crystal	space group	system	theory	remark	result	experimental value
B7P4AsSb2	Cm	neutral B vacancy (site 7 of 7), 42-atom cell, from the pure elements	SevenNet-l3i5 (machine-learned potential)	-	formation energy E$_{f}$ 0.86 eV	-
monoclinic Nb$_{2}$Sn$_{3}$S$_{6}$Se$_{4}$	Cm	-	rVV10	-	theoretical E$_{g}$^dir 0.316 eV	-
hexagonal zirconium niobium nitride (ZrNb$_{3}$N$_{4}$)	P$\bar{6}$m2	phosphorus-for-nitrogen substitution (next to 6 Nb), substitution level 1/16	BEEF-vdW	-	electronic density of states near the Fermi level (within about 0.4 eV) 0.302 states/eV per atom	-
tetragonal Ti$_{3}$CrRu$_{4}$ intermetallic	P4/mmm	-	PBEsol	-	theoretical electronic band gap 0.00 eV	-
cubic iron germanide (Fe$_{3}$Ge)	Pm$\bar{3}$m	rhenium-for-germanium substitution, substitution level 1/8	BEEF-vdW	doubtful: it includes the strain energy of another functional's geometry	ΔE$_{sub}$ 1.32 eV	-
rhombohedral MnGa intermetallic	R$\bar{3}$m	molybdenum-for-manganese substitution (site 1 of 3), substitution level 1/13	r2SCAN	doubtful	ΔE$_{sub}$ 0.27 eV	-
rhombohedral ordered Ga$_{0.75}$Al$_{0.25}$As	R3m	-	HSE06	-	theoretical width of the largest electronic gap close to E$_{F}$ 1.546 eV; theoretical HOMO-LUMO gap 1.546 eV	Ga0.75Al0.25As (alloy, F-43m): band gap 1.81 eV (film, 300 K, direct, reflectivity)
tetragonal titanium palladium aluminum antimonide (Ti$_{2}$Pd$_{2}$AlSb)	I$\bar{4}$2d	-	PBEsol	doubtful	conduction-band effective mass 0.88 m_e	-